Computed values

compound; symmetry; functional; remark; result
tantalum nickel hydride Ta3NiH; P42/mmc; DFT-r2SCAN; -; ΔHf -0.03 eV per atom
intermetallic CaBi2; Cmcm; DFT-r2SCAN; -; ΔHf -0.62 eV per atom
MgAs2O4; P42/mbc; DFT-r2SCAN; -; magnetic moment 0.00 μ_B/atom
bismuth telluride Bi2Te; P-3m1; DFT (LDA); -; mean atomic volume 33.0 Å3/atom
LiTm2PS2; R3m; DFT-r2SCAN; -; "density 5.63 g/cc; decomposition energy (negative if stable) 27 meV atom⁻¹"
lithium mercury telluride Li2Hg2Te3; Imm2; r2SCAN+rVV10; -; magnetic moment 0.00 μ_B/atom
thorium gold silicide ThAu2Si2; I4/mmm; DFT-r2SCAN; -; mean atomic volume 19.1 Å3/atom
yttrium magnesium silicide Y2MgSi2; P4/mbm; DFT-r2SCAN; -; "transport spin polarization (negative if minority spins dominate) 0.0 %; min. plasma freq. over all directions 2.37 eV; largest plasma energy ħω_p along any direction 3.26 eV; electron mean free path–resistivity product λρ_0 33.1 10⁻¹⁶ Ω m²; resistivity times electron mean free path along the axis where the product is smallest 21.7 10⁻¹⁶ Ω m²; highest ρλ among the transport axes 45.1 10⁻¹⁶ Ω m²"
bismuth scandium oxide BiScO3; R3c; QSGW; -; lowest direct quasiparticle bandgap at the QSGW level 5.53 eV
strontium lead sulfide Sr3PbS4; I4/mmm; DFT-r2SCAN; -; clamped-ion permittivity ε∞ computed with the r2SCAN functional 6.00
sodium magnesium zinc phosphide Na2MgZnP2; Ibam; r2SCAN+rVV10 with independent particles and r2SCAN+rVV10's gap, where absorption reaches 1 per μm; by direct transitions alone, 0.20 eV above the indirect gap; optical absorption edge taken at α = 1 μm⁻¹ 2.05 eV
Cs3HgH4F; I4/mcm; r2SCAN+rVV10; -; magnetic moment 0.00 μ_B/atom